DFT results

Crystal; Space group; Case; Method; Remark; Result
the gas-phase dissociation SiH3(dmp)⁺ (rearranged) → SiH3⁺ + dmp; -; dmp: 3-dimethylaminopropyl; ωB97M-V//ωB97X-D3(BJ); not checked against measurements; ΔE of dissociation at 0 K 3.99 eV
bare Mo(110) versus amorphous Si2N2O with 1.7 NH2, 3.4 OH and 3.4 NH per nm²; -; initial uptake of MoOCl4 with no inhibitor, under 10 Pa of precursor; transition-state theory on optB88-vdW//r2SCAN+rVV10 (no better than guessing on published processes); "r2SCAN+rVV10 missed its lab check on sticking probabilities; first steps on ideal surfaces, not a film's selectivity; one patch of a glass that a learned potential made; the slab has a lower form; this approach missed its lab check on selectivity; uptake on Mo(110) may be too high"; "log10[uptake rate on Mo(110) / uptake rate on Si2N2O] at 250 °C 0.0; log10[uptake rate on Mo(110) / uptake rate on Si2N2O] at 400 °C 0.2; log10[uptake rate on Mo(110) / uptake rate on Si2N2O] at 550 °C 0.8"
gas-phase fragmentation reaction [InH2(AsH3)]⁺ → [AsH3]⁺ + InH2; -; -; ωB97M-V//ωB97X-D3(BJ); not checked against measurements; ΔE of dissociation at 0 K 4.08 eV
Si0.5Ge0.5(100)-(2×1), with one H on each dimer atom; -; "etch step (*Si)SiF3 + HF(g) + H2O(g) → *SiH + H2O(g) + SiF4(g) (HF breaking the last Si-Si back bond, with H2O as the proton's relay; once the site has reacted with 2 HF), at the Si that starts bonded to F at 1.58, F at 1.59, F at 1.59 and Si at 2.33 Å, whose 2.33 Å bond breaks, 1.22 nm² cell"; rev-vdW-DF2//r2SCAN+rVV10; "r2SCAN+rVV10 missed its lab check on barriers; a higher saddle may lie on the way; may include the relief of strain in an etched pit; one random arrangement of the alloy; the saddle covers only a later part of the step; the saddle covers only part of the step"; backward activation energy Ea,b (adsorbed products as reference) 2.40 eV
zincblende gallium arsenide; F-43m; W interstitial; DD-RSH-CAM; "a lower state may be missing; a charge may not be stable; this method missed its lab check"; maximum stable charge state 3 e
the reaction BH* → B* + H* on Mo(110) precovered with 8.9 Cl per nm²; -; 1.12 nm² cell; harmonic transition-state theory on r2SCAN+rVV10//rev-vdW-DF2; "the same calculation in rev-vdW-DF2 missed its lab check on clean surfaces' barriers; the surface itself rearranges; the layer rearranges into a higher form than its reference, and a lower one may exist; an adsorbed atom has sunk below the surface; the barrier may be too high, as the path starts above the reactants' lowest state"; log10 of the reverse rate constant in s⁻¹ at 300 °C, per site at unit coverages 9.0
sinoite (disilicon dinitride oxide); -; substitutional Fe impurity at the Si site, charge 0, spin 2, about C1 symmetry, nucleus: O with 1 Si at 1.62 Å and 1 Fe at 1.77 Å, 1.77 Å from the atom with the most spin; PBEsol on HSE06 geometries; -; "isotropic ¹⁷O hyperfine constant A_iso -7.67 MHz; anisotropic part b of the ¹⁷O hyperfine interaction (A∥ = a_iso + 2b) 3.64 MHz; eQV_zz/h at the ¹⁷O nucleus -4.13 MHz; local spin population from Voronoi analysis 0.172 electrons"
a shorted capacitor of tetragonal (P4mm) PbTiO3 (001) between Pt(001) electrodes; -; 17 cation planes thick, ending in TiO2, fcc Pt strained to fit the film, abrupt single-domain model, with Zr in place of all the outermost cations at its top interface, at the top electrode; PBEsol on r2SCAN+rVV10 geometries; "the same calculation in r2SCAN+rVV10 missed its lab check; a band edge is near the Fermi level in r2SCAN+rVV10, so carriers may spill into the film; includes any change in the interface's bonding"; change in electron Schottky barrier height on polarization reversal (P away from minus toward the electrode) -1.15 eV
amorphous In-Zn oxide (In:Zn = 1:3); -; "In atom (bonded to 5 O; 2.36 Å from the defect) at interstitial H (charge -1; as a hydroxyl; nearest metals Zn at 2.2 Å, In at 2.4 Å, Zn at 2.5 Å, In at 2.6 Å and Zn at 2.6 Å)"; r2SCAN; "such values missed their lab check, which had only other elements; a learned potential made the glass; it may ionize in a larger cell; metals trap two of the electrons, and in HSE06 such forms are almost never as stable as charge +1; includes a lasting rearrangement of the glass"; "C_Q (e²qQ/h) of ¹¹⁵In 216 MHz; electric-field-gradient (EFG) asymmetry η 0.48"
Ti-O hydrolysis step in acidic wet etching of TiO2 (modeled by the TiF3-OTi(OH)3 cluster) with aqueous H3O⁺; -; 3 additional explicit water molecules, 1 M etchant, hydrolysis; LC-ωPBE-D3(BJ)/SMD//B3LYP-D4; "this method missed its lab check; the change with temperature is unreliable; probably too high, as the hydronium must stay beside the bond; the metal has fewer neighbors than in many solids, so may react far more easily than its film; the metal may hold too few waters; ωB97M-V's barriers on metals are below measured ones; forms with a further bridge, which can be much lower, were left out"; "log10 k (Eyring, per bond, k in s⁻¹, 80 °C, 1 M etchant) 4.2; log10 k (Eyring, per bond, k in s⁻¹, 160 °C, 1 M etchant) 3.8"
α-cristobalite SiO2(101) surface with 4.9 single silanol groups per nm²; -; "C atom (in C4H10AlO4; bonded to 3 H and C; one of 2 alike) of the adsorbed product of the step O-AlMe(OiPr)* + O3 → O-Al(OiPr)(OOOMe)* (earlier: AlMe2(OiPr) monomer binds at O-H and loses Me as CH4), adsorbate coverage of 0.61 per nm²"; r2SCAN ΔSCF on r2SCAN+rVV10 geometries; "its lab check passed, but had no case like this; the product may have lower forms"; C 1s XPS binding energy referred to the vacuum level of the surface before adsorption and calibrated to a single measured peak 290.04 eV
intermediate of the B(OH)2-NHSiH3 + H3PO4 reaction (SiBN cluster model, B–N cleavage, in water); -; "3 further explicit waters, etchant at 1 mol/L, associative path; at this point: adduct"; ωB97M-V/SMD//B3LYP-D4; -; "B-N Wiberg bond order (bond to the leaving group) 0.59; IAO charge on the central B atom 0.86 e; intrinsic atomic orbital (IAO) charge of the departing nitrogen -0.85 e"